crystal & system & functional & remark & result \\
\hline
rutile polymorph of TiO$_2$ & (100) film clamped to the lattice of IrO2, space group Pnn2, the ideal rutile cell's axes & LDA & not checked against measurements; undoped rutile TiO2 comes out much too soft & mean polar off-centring of titanium along the a axis 0.000 Å; average Ti polar off-centering along b 0.000 Å; average c-axis polar displacement of titanium atoms 0.210 Å \\
rutile TiO2 with 1 Al for Ti and 1 F for O in 8 formula units & lowest arrangement found, (110) film at -2% biaxial strain, space group Cm, the ideal rutile cell's axes a ≤ b & PBEsol & not checked against measurements; undoped rutile TiO2 comes out much too soft; includes local shifts around the defects & mean polar off-centring of titanium along the a axis 0.037 Å; average Ti polar off-centering along b 0.037 Å; average c-axis polar displacement of titanium atoms 0.057 Å \\
rutile-structured TiO$_2$ with 1 aluminum substituted for titanium and 1 interstitially incorporated hydrogen per 8 formula units & lowest-energy config. found, film: (001), biaxial strain: +2%, SG P1, axes: ideal rutile with a ≤ b & r²SCAN+rVV10 & not checked against measurements; undoped rutile TiO2 comes out much too soft; includes local shifts around the defects & mean polar off-centring of titanium along the a axis 0.064 Å; average Ti polar off-centering along b 0.010 Å; average c-axis polar displacement of titanium atoms 0.046 Å; ionic polarisation (point-charge model, formal valences) 13.6 μC/cm2 \\
perovskite SrTiO3 with 1 W for Ti and 1 Sr vacancy in 8 formula units & lowest arrangement found, stress-free, space group R3, pseudocubic axes a ≤ b ≤ c & LDA & not checked against measurements; omits the quantum motion that keeps real SrTiO3 non-polar; includes local shifts around the defects & mean polar off-centring of titanium along the a axis 0.050 Å; average Ti polar off-centering along b 0.050 Å; average c-axis polar displacement of titanium atoms 0.050 Å \\
TiO$_2$ in the rutile structure with Al on 2 of the Ti sites and 1 O site left vacant in 8 formula units & epitaxial (100) film at a biaxial strain of -1%, most stable of the arrangements tested, P1 structure, in the ideal rutile frame & LDA & not checked against measurements; undoped rutile TiO2 comes out much too soft; includes local shifts around the defects & mean polar off-centring of titanium along the a axis 0.031 Å; average Ti polar off-centering along b 0.029 Å; average c-axis polar displacement of titanium atoms 0.037 Å; ionic polarisation (point-charge model, formal valences) 10.6 μC/cm2 \\
TiO$_2$ in the rutile structure with Mg on 1 of the Ti sites and 1 O site left vacant in 8 formula units & (110) film commensurately strained to a RuO$_2$ substrate, minimum-energy configuration among those examined, P1, ideal rutile axes ordered a ≤ b & LDA & not checked against measurements; for one orientation of the dopants; undoped rutile TiO2 comes out much too soft; includes local shifts around the defects & mean polar off-centring of titanium along the a axis 0.002 Å; average Ti polar off-centering along b 0.008 Å; average c-axis polar displacement of titanium atoms 0.126 Å \\
SrTiO$_3$ (perovskite, 4 f.u. cell, 1 Hf in place of Ti) & pseudomorphic (001) film on LaNiO$_3$, P4 phase, pseudocubic frame with a ≤ b & PBEsol & not checked against measurements; for one orientation of the dopants; omits the quantum motion that keeps real SrTiO3 non-polar; includes local shifts around the defects & mean polar off-centring of titanium along the a axis 0.000 Å; average Ti polar off-centering along b 0.000 Å; average c-axis polar displacement of titanium atoms 0.134 Å \\
rutile-phase TiO$_2$ containing 1 Ga in place of Ti and 1 Cl in place of O per 8 formula units & lowest-energy config. found, stress = 0, SG Cm, ideal rutile axes, a ≤ b & PBEsol & not checked against measurements; undoped rutile TiO2 comes out much too soft; includes local shifts around the defects & mean polar off-centring of titanium along the a axis 0.093 Å; average Ti polar off-centering along b 0.093 Å; average c-axis polar displacement of titanium atoms 0.057 Å \\
periodic (110) heterostructure of rutile-structured TiO$_2$ and SiO$_2$ & 1 and 3 cation planes in turn, stress-free, space group Pmm2, the ideal rutile cell's axes a ≤ b & PBEsol & not checked against measurements; its symmetry isn't settled; undoped rutile TiO2 comes out much too soft & mean polar off-centring of titanium along the a axis 0.000 Å; average Ti polar off-centering along b 0.000 Å; average c-axis polar displacement of titanium atoms 0.071 Å; ionic polarisation (point-charge model, formal valences) 5.9 μC/cm2 \\
(Al, Ta) co-doped rutile TiO$_2$ with 1 Al and 1 Ta on Ti sites in 8 formula units & energetically preferred among sampled configurations, (110) thin film coherent with SnO$_2$, Cm structure, axes a ≤ b of the rutile parent cell & r²SCAN+rVV10 & not checked against measurements; functionals give different space groups; for one orientation of the dopants; undoped rutile TiO2 comes out much too soft; includes local shifts around the defects & mean polar off-centring of titanium along the a axis 0.079 Å; average Ti polar off-centering along b 0.079 Å; average c-axis polar displacement of titanium atoms 0.229 Å \\
anatase TiO$_2$ supercell of 12 formula units with 2 Ti replaced by B and 1 O vacancy & most favorable arrangement found, P1 symmetry, no external stress, a ≤ b in the ideal anatase frame & r²SCAN+rVV10 & not checked against measurements; an anion lies between two sites, so this means little; includes local shifts around the defects & mean polar off-centring of titanium along the a axis 0.010 Å; average Ti polar off-centering along b 0.011 Å; average c-axis polar displacement of titanium atoms 0.045 Å; ionic polarisation (point-charge model, formal valences) 27.3 μC/cm2 \\
BaTiO$_3$ (perovskite, 8 f.u. cell, 1 Si in place of Ti) & stress-free, space group Cm, pseudocubic axes a ≤ b ≤ c & r²SCAN+rVV10 & not checked against measurements; functionals give different space groups; includes local shifts around the defects & mean polar off-centring of titanium along the a axis 0.059 Å; average Ti polar off-centering along b 0.059 Å; average c-axis polar displacement of titanium atoms 0.175 Å \\
perovskite SrTiO3 & (110) film at +3% biaxial strain, space group Cc, pseudocubic axes a ≤ b & LDA & not checked against measurements; omits the quantum motion that keeps real SrTiO3 non-polar & mean polar off-centring of titanium along the a axis 0.064 Å; average Ti polar off-centering along b 0.064 Å; average c-axis polar displacement of titanium atoms 0.117 Å \\
CaTiO$_3$ (perovskite) & (110) film clamped to the lattice of SrRuO3, space group Pna21, pseudocubic axes a ≤ b & PBEsol & not checked against measurements & mean polar off-centring of titanium along the a axis 0.000 Å; average Ti polar off-centering along b 0.000 Å; average c-axis polar displacement of titanium atoms 0.122 Å \\
(In, V) co-doped rutile TiO$_2$ with 1 In and 1 V on Ti sites in 8 formula units & lowest-energy configuration found, relaxed to zero stress, space group P1, parent rutile axes with a ≤ b & LDA & not checked against measurements; undoped rutile TiO2 comes out much too soft; includes local shifts around the defects & mean polar off-centring of titanium along the a axis 0.007 Å; average Ti polar off-centering along b 0.035 Å; average c-axis polar displacement of titanium atoms 0.017 Å \\
anatase-type TiO$_2$ with Ti-site co-doping by 1 La and 1 Ta per 16 formula units & most favorable arrangement found, C2 symmetry, no external stress, a ≤ b in the ideal anatase frame & r²SCAN+rVV10 & not checked against measurements; includes local shifts around the defects & mean polar off-centring of titanium along the a axis 0.013 Å; average Ti polar off-centering along b 0.013 Å; average c-axis polar displacement of titanium atoms 0.000 Å \\